Within r²SCAN on HSE06 geometries, C on O's site next to La on Al's site in alpha-Al2O3 (space group R-3c) (charge -1, spin 1/2, about C1 symmetry, nucleus: Al with 5 O at 1.89 to 2.04 Å and 1 C at 1.96 Å, 1.96 Å from the atom with the most spin) (remark: the isotropic part lacks core polarization) is found to have an isotropic ²⁷Al hyperfine coupling a of -27.9 MHz and an axial ²⁷Al hyperfine coupling b (A∥ = a + 2b) of 1.69 MHz.